Calculated properties

InAlGa2S6 (Cm) | DFT (PBEsol) | D_calc 3.942 g/cc | mean nearest-neighbour distance 2.318 Å | unit cell dimension a 15.68 Å | lattice parameter b 3.679 Å | c 7.069 Å | cell angle beta (conventional cell) 101.9 °
Ba3HfSn2O9 (P4/mmm) | r2SCAN meta-GGA | ΔEf -2.9 eV/atom